We ran r²SCAN on an oxygen interstitial in monoclinic Al₁₃Co₄ (space group C2/m, #12) and found that its O binding energy (one added atom) is 3.28 eV, its V(host + one O atom) − V(host) is 6.1 Å³ and its O-induced change in net cell magnetic moment (one atom added) is 0.00 μ_B.

We ran r²SCAN+rVV10 on CuTlTe (space group P2₁/m, #11) and found that its mean atomic volume is 25.6 A^3/atom.

We ran r²SCAN on a helium interstitial in Ti₅Ga₂N₃ (space group R-3m, #166) and found that its He binding energy (one added atom) is -3.12 eV, its V(host + one He atom) − V(host) is 6.7 Å³ and its He-induced change in net cell magnetic moment (one atom added) is 0.00 μ_B.

We ran r²SCAN+U on MnZnTeO₆ (space group P-31c, #163) and found that its heat of formation is -1.53 eV atom⁻¹.